vdW-DF-cx predicts that YFe2Al2 (space group I4/mmm) has a total magnetic moment per atom of 0.23 μB per atom. LDA gives AgNi (space group #51) (spins alternating (100) planes) a total magnetic moment per atom of 0.00 μB per atom. r2SCAN+rVV10 gives VZr2HfTe8 (space group #12) a total magnetic moment per atom of 0.13 μB per atom. r2SCAN+D3(BJ) predicts that Hf2VS4Se2 (space group P3m1) has a total magnetic moment per atom of 0.11 μB per atom. HSE06 gives Co6NiGe2Si2 (space group P3m1) a total magnetic moment per atom of 0.80 μB per atom. PBEsol gives Ti2KF7 (space group #65) a total magnetic moment per atom of 0.20 μB per atom. PBEsol+SOC predicts that RuFe2ZnC (space group P4/mmm) (+3.6% uniaxial strain along [001]) has a total magnetic moment per atom of 0.77 μB per atom. rVV10 gives Co2PdRu2Mn (space group #99) (remark: not the ground state) a total magnetic moment per atom of 0.86 μB per atom. HSE06 predicts that Cu3As2O8 (space group #2) (-1.5% uniaxial strain along [100]) (remark: not the ground state) has a total magnetic moment per atom of 0.23 μB per atom. PBEsol gives RuFeCa3S8 (space group #160) a total magnetic moment per atom of 0.28 μB per atom. HSE12s gives CrCaBr6 (space group #148) a total magnetic moment per atom of 0.25 μB per atom. BEEF-vdW gives AlNiCo2 (space group #225) (+1.6% uniaxial strain along [111]) a total magnetic moment per atom of 0.67 μB per atom. PBEsol predicts that Cu2LiF6 (space group #150) has a total magnetic moment per atom of 0.10 μB per atom. PBEsol predicts that MnGe4S5 (space group #79) (spins alternating (001) planes) has a total magnetic moment per atom of 0.00 μB per atom. PBEsol+U gives Ce2NOCl (space group P3m1) a total magnetic moment per atom of 0.40 μB per atom. r2SCAN predicts that In3AuCo2Ni4 (space group #6) (+1.5% biaxial strain in the (001) plane) has a total magnetic moment per atom of 0.49 μB per atom. optB88-vdW predicts that ZnCo3Mn5Nb3 (space group #156) (+1.5% uniaxial strain along [0001]) has a total magnetic moment per atom of 0.08 μB per atom. WC gives Al2PtCo2IrMn2 (space group #115) a total magnetic moment per atom of 1.13 μB per atom. HSE12s gives AlFeOsTi (space group #216) (+2.4% biaxial strain in the (001) plane) a total magnetic moment per atom of 0.75 μB per atom. LDA gives AlIn2TiO6 (space group #146) (-1% biaxial strain in the (0001) plane) a total magnetic moment per atom of 0.08 μB per atom. OFR2 gives BaFeSbO6 (space group P312) (spins alternating (10-10) planes) a total magnetic moment per atom of 0.00 μB per atom. r2SCAN gives NiCa2O4 (space group #139) (spins alternating (001) planes) a total magnetic moment per atom of 0.00 μB per atom. PBE0 predicts that CuSiO3 (copper metasilicate) (space group #51) (-2.4% biaxial strain in the (001) plane) (remark: not the ground state) has a total magnetic moment per atom of 0.20 μB per atom. LDA+U gives LuFeNO (space group P4/mmm) a total magnetic moment per atom of 1.00 μB per atom. LDA+U gives K2NiF4-type NiLa2O4 (+1.5% uniaxial strain along [001]) (remark: not the ground state) a total magnetic moment per atom of 0.29 μB per atom. r2SCAN gives CoFe2B2 (space group #127) a total magnetic moment per atom of 1.25 μB per atom. BEEF-vdW gives Ni3Co3Ir (space group #160) a total magnetic moment per atom of 1.05 μB per atom. PBEsol predicts that Co2Ag2Cu3 (space group R3m) (at 6 GPa) has a total magnetic moment per atom of 0.45 μB per atom. AM05 gives NiPtCoMn (space group #47) a total magnetic moment per atom of 1.09 μB per atom. vdW-DF-C09 predicts that B20 MnSi (space group P213) has a total magnetic moment per atom of 0.48 μB per atom. As measured, MnSi (P213) has a saturation moment per atom of 0.2 μB (magnetization measurement). PBEsol gives VGaO3 (space group P63/mmc) a total magnetic moment per atom of 0.40 μB per atom. GAM predicts that WMnMg2O6 (space group #14) (spins ferromagnetic) has a total magnetic moment per atom of 0.50 μB per atom.